DFT results

crystal & space group & system & theory & result \\
\hline
Cr8N (chromium nitride) & P42/mnm, #136 & lattice fixed to that of V8N & DFT-r2SCAN & single-crystal elastic constant C33 321.8 GPa; single-crystal elastic constant C44 79.50 GPa; Hill-averaged Poisson ratio 0.246; vL (polycrystal) 6.441 km s⁻¹; S-wave velocity of the polycrystalline material 3.740 km s⁻¹; ΘD (elastic) 534.2 K \\
MnFeZn2 & I4/mmm & at 3 GPa & r2SCAN+rVV10 & magnetic moment per atom 1.43 μB per atom \\
ordered Mg0.6Hg0.4Se0.2Te0.8 & R3m, #160 & under biaxial strain of -1% in the (0001) plane & DFT-r2SCAN & volume per atom 32.6 Å³ per atom \\
W-Co-Al compound WCo3Al2 & P4/mmm, #123 & - & DFT-PBEsol & reflectance at 589 nm 56.34 %; refractive index at 589 nm 3.294; refractive index at 193 nm 1.673; extinction coefficient κ (λ = 193 nm) 2.424 \\